Calculated properties

| crystal | space group | case | method | remark | E − E(C2/c) [meV per atom] |
|---|---|---|---|---|---|
| SiO₂ | I4₁/amd, #141 | - | DFT (PBE) | - | 232.4 |
| Ta2O5 | Pbam | - | SCAN | doubtful: it includes the strain energy of another functional's geometry | 111.0 |
| ferroelectric LiTaO₃ | R3c, #161 | initially R3c | revPBE | - | -20.87 |